Relaxed structures from a DFT study of PtF5 adsorbed on Pt(111)

They can include metastable forms and reference structures, such as a clean host or a free molecule. Learned potentials proposed many of the starting structures, and made any amorphous part.

A slab (F5Pt77), relaxed in rev-vdW-DF2 with the first 38 atoms held:
82
Lattice="12.1874 0 0 -6.0937 10.5546 0 0 0 25" pbc="T T F"
Pt 0 0 6
Pt 4.811 0.555 6
Pt 9.622 1.111 6
Pt 2.245 1.667 6
Pt 7.056 2.222 6
Pt -0.321 2.777 6
Pt 4.49 3.333 6
Pt 9.301 3.889 6
Pt 1.924 4.444 6
Pt 6.735 5 6
Pt -0.641 5.555 6
Pt 4.169 6.111 6
Pt -3.207 6.666 6
Pt 1.604 7.222 6
Pt 6.414 7.777 6
Pt -0.962 8.333 6
Pt 3.849 8.888 6
Pt -3.528 9.444 6
Pt 1.283 9.999 6
Pt 3.207 0.37 8.283
Pt 8.018 0.926 8.283
Pt 0.641 1.481 8.283
Pt 5.452 2.037 8.283
Pt 10.263 2.592 8.283
Pt 2.886 3.148 8.283
Pt 7.697 3.703 8.283
Pt 0.321 4.259 8.283
Pt 5.132 4.814 8.283
Pt -2.245 5.37 8.283
Pt 2.566 5.925 8.283
Pt 7.377 6.481 8.283
Pt 0 7.036 8.283
Pt 4.811 7.592 8.283
Pt -2.566 8.147 8.283
Pt 2.245 8.703 8.283
Pt -5.132 9.258 8.283
Pt -0.321 9.814 8.283
Pt 4.49 10.369 8.283
Pt 1.595 0.173 10.531
Pt 6.409 0.72 10.545
Pt 11.212 1.282 10.532
Pt 8.649 2.391 10.537
Pt 1.279 2.942 10.544
Pt 6.091 3.499 10.535
Pt -1.29 4.052 10.541
Pt 3.53 4.606 10.538
Pt 0.963 5.716 10.536
Pt -1.605 6.83 10.546
Pt 3.207 7.382 10.541
Pt -4.176 7.932 10.534
Pt 0.649 8.494 10.533
Pt 5.45 9.052 10.546
Pt -1.918 9.61 10.531
Pt 2.883 10.166 10.533
Pt 3.843 1.828 10.551
Pt 8.344 5.18 10.58
Pt 5.776 6.29 10.579
Pt 4.806 0.511 12.846
Pt 9.604 1.067 12.836
Pt 2.233 1.628 12.846
Pt 7.044 2.174 12.842
Pt -0.327 2.74 12.839
Pt 4.477 3.286 12.839
Pt 9.3 3.81 12.846
Pt 1.918 4.4 12.839
Pt 6.71 4.913 12.844
Pt -0.626 5.498 12.826
Pt 4.132 6.051 12.845
Pt 1.598 7.175 12.839
Pt -0.935 8.301 12.804
Pt 3.814 8.856 12.824
Pt -3.539 9.402 12.751
Pt 1.278 9.962 12.836
Pt 6.067 10.548 12.805
Pt -3.206 6.566 12.858
Pt 6.359 7.704 12.858
F -3.033 7.082 14.991
F 6.617 8.175 14.991
Pt -3.731 8.953 15.243
F 1.633 0.185 15.408
F -1.931 9.65 15.408
F -3.892 8.58 17.162
